wurtzite gallium nitride, vacancy–B complex (V$_{\mathrm{Ga}}$–B$_{\mathrm{Ga}}$), net spin 1 μB at charge +2 and 0 μB at charge +1, in a metastable form at charge +1 | DD-r²SCAN + one-dimensional multiphonon theory with HSE06 coupling (remark: the same atoms are lower as another defect; the spin is unsure; may be a broken-symmetry spin state; such values missed their lab check badly, and real capture can be far faster) | hole capture cross-section σ$_{p}$ at 300 K via direct multiphonon emission, defect charge q = +1 before capture 4.5e-18 cm²
diamond cubic Si (Fd-3m), interstitial B, net spin 1 μB at charge 0 and 0 μB at charge -1 | r²SCAN + one-dimensional multiphonon theory with HSE06 coupling (remark: one charge is never the lowest (negative U); such values missed their lab check badly, and real capture can be far faster) | electron trapping cross-section at 300 K, direct multiphonon mechanism, trap charge 0 before capture 2e-14 cm²
InGaZnO4 (P2/m), Cr on Ga's site, with its cations ordered, net spin 2 μB at charge +1 and 3 μB at charge 0 | HSE06 + one-dimensional multiphonon theory (remark: such values missed their lab check badly, and real capture can be far faster) | hole capture cross-section σ$_{p}$ at 300 K via direct multiphonon emission, defect charge q = 0 before capture 1.8e-16 cm² | hole capture cross-section σ$_{p}$ at 150 K via direct multiphonon emission, defect charge q = 0 before capture 1.1e-16 cm² | hole capture cross-section σ$_{p}$ at 450 K via direct multiphonon emission, defect charge q = 0 before capture 2.8e-16 cm² | direct multiphonon rate coefficient for hole capture at T = 300 K into the defect with initial charge q = 0 1.5e-09 cm³/s | thermal activation energy of σ$_{p}$ near 300 K, hole capture by the defect in charge state 0 0.03 eV
beta-silicon nitride, interstitial Fe atom (Fe$_{\mathrm{i}}$), net spin 3 μB at charge -1 and 2 μB at charge -2, in a metastable form at charge -2 | HSE06 + one-dimensional multiphonon theory (remark: such values missed their lab check badly, and real capture can be far faster) | electron trapping cross-section at 300 K, direct multiphonon mechanism, trap charge -1 before capture 3.4e-17 cm² | electron trapping cross-section at 150 K, direct multiphonon mechanism, trap charge -1 before capture 5.4e-18 cm² | electron trapping cross-section at 450 K, direct multiphonon mechanism, trap charge -1 before capture 7.5e-17 cm² | electron capture coefficient C$_{n}$ at 300 K by direct multiphonon capture, initial charge state -1 4.7e-10 cm³/s | E$_{σ}$ for electron capture near 300 K, initial charge state q = -1 0.06 eV
4H-silicon carbide (P6$_{3}$mc), Si self-interstitial (Si$_{\mathrm{i}}$), net spin 1 μB at charge +1 and 0 μB at charge 0 | HSE06 + one-dimensional multiphonon theory (remark: a lower state was found; one charge is never the lowest (negative U); other routes probably dominate; such values missed their lab check badly, and real capture can be far faster) | electron trapping cross-section at 300 K, direct multiphonon mechanism, trap charge +1 before capture 5.7e-18 cm² | electron trapping cross-section at 150 K, direct multiphonon mechanism, trap charge +1 before capture 7.2e-18 cm² | electron trapping cross-section at 450 K, direct multiphonon mechanism, trap charge +1 before capture 7.9e-18 cm² | electron capture coefficient C$_{n}$ at 300 K by direct multiphonon capture, initial charge state +1 1.1e-10 cm³/s | E$_{σ}$ for electron capture near 300 K, initial charge state q = +1 0.01 eV
monoclinic hafnium oxide (P2$_{1}$/c), Pb incorporated on the Hf sublattice (Pb$_{\mathrm{Hf}}$), net spin 0 μB at charge 0 and 1 μB at charge -1 | r²SCAN + one-dimensional multiphonon theory with HSE06 coupling (remark: one charge is never the lowest (negative U); such values missed their lab check badly, and real capture can be far faster) | electron trapping cross-section at 300 K, direct multiphonon mechanism, trap charge 0 before capture 1.1e-16 cm²
beta-Ga2O3 (C2/m), C on O's site, on the O site with 4 Ga neighbours at a mean 2.01 Å, net spin 1 μB at charge -1 and 0 μB at charge -2, in a metastable form at charge -1 | HISS + one-dimensional multiphonon theory with HSE06 coupling (remark: other routes probably dominate; such values missed their lab check badly, and real capture can be far faster) | electron trapping cross-section at 300 K, direct multiphonon mechanism, trap charge -1 before capture 1.2e-20 cm²
alpha-quartz silica, vacancy–Hf complex (V$_{\mathrm{O}}$–Hf$_{\mathrm{Si}}$), net spin 0 μB at charge +2 and 1 μB at charge +1, in a metastable form at charge +2 | HISS + one-dimensional multiphonon theory with HSE06 coupling (remark: one charge is never the lowest (negative U); one vibration describes it poorly; the repulsion is overstated; such values missed their lab check badly, and real capture can be far faster) | hole capture cross-section σ$_{p}$ at 300 K via direct multiphonon emission, defect charge q = +1 before capture 1.8e-24 cm²
monoclinic zirconia, vacancy on the O sublattice (V$_{\mathrm{O}}$), on the O site with 3 Zr neighbours at a mean 2.09 Å, net spin 0 μB at charge +2 and 1 μB at charge +1 | HISS + one-dimensional multiphonon theory with HSE06 coupling (remark: from an extrapolated curve; near or past the s-wave limit, so it only shows fast capture; such values missed their lab check badly, and real capture can be far faster) | electron trapping cross-section at 300 K, direct multiphonon mechanism, trap charge +2 before capture 7.3e-15 cm²
zinc blende SiGe, Cd incorporated on the Si sublattice (Cd$_{\mathrm{Si}}$), an ordered alloy, net spin 2 μB at charge 0 and 1 μB at charge -1 | DD-r²SCAN + one-dimensional multiphonon theory with HSE06 coupling (remark: the spin is unsure; from an extrapolated curve; other routes probably dominate; such values missed their lab check badly, and real capture can be far faster) | hole capture cross-section σ$_{p}$ at 300 K via direct multiphonon emission, defect charge q = -1 before capture 4.9e-17 cm²
cubic diamond (carbon), substitutional Sb atom (Sb$_{\mathrm{C}}$), net spin 0 μB at charge +1 and 1 μB at charge 0 | r²SCAN + one-dimensional multiphonon theory with HSE06 coupling (remark: one charge would lose its carrier to a band; the carrier changes its orbital on the way; depends on the cell's size; near or past the s-wave limit, so it only shows fast capture; such values missed their lab check badly, and real capture can be far faster) | electron trapping cross-section at 300 K, direct multiphonon mechanism, trap charge +1 before capture 1.1e-13 cm²
wurtzite aluminum nitride (P6$_{3}$mc), antisite N on the Al sublattice (N$_{\mathrm{Al}}$), net spin 1 μB at charge +1 and 0 μB at charge 0 | r²SCAN + one-dimensional multiphonon theory with HSE06 coupling (remark: the carrier changes its orbital on the way; one vibration describes it poorly; from an extrapolated curve; such values missed their lab check badly, and real capture can be far faster) | hole capture cross-section σ$_{p}$ at 300 K via direct multiphonon emission, defect charge q = 0 before capture 2.6e-14 cm²